Crystal	System	Functional	Remark	Monolayer thickness (top atom of the uncoated surface to top atom of the molecules, excluding H) [Å]
bare Al(111) substrate	ordered monolayer of the thiol C7H8S (R-SH → RS* + ½ H2, R = benzyl), 4.15 molecules/nm², 2 per cell	rev-vdW-DF2	this kind of calculation missed its lab check	7.2